Simulation summary

formula; symmetry; case; theory; ²⁷Al quadrupolar coupling constant [MHz]; local spin population from Voronoi analysis [electrons]
alpha-Al2O3; -; ruthenium interstitial defect, charge +1, spin 1/2, about Ci symmetry, nucleus: Al with 6 O at 1.81 to 2.13 Å and 1 Ru at 2.24 Å, 2.24 Å from the atom with the most spin, mean of 2 alike; DD-PBE0 on HSE06 geometries; -7.22; -0.004
wurtzite AlN; P63mc; Hf on Al's site next to a vacancy of N, charge -1, spin 1/2, about C1 symmetry, nucleus: Al with 3 N at 1.92 to 1.95 Å, 2.76 Å from the atom with the most spin; PBEsol on HSE06 geometries; -7.77; 0.059